{"formula": "ordered PbS₀.₅Se₀.₅", "case": "nanosheet", "xc": "GGA-PBEsol", "remark": "doubtful", "mean 2D Young's modulus [N/m]": 48.81}
{"formula": "SnO2", "case": "sheet", "xc": "GGA-PBE", "mean 2D Young's modulus [N/m]": 116.1}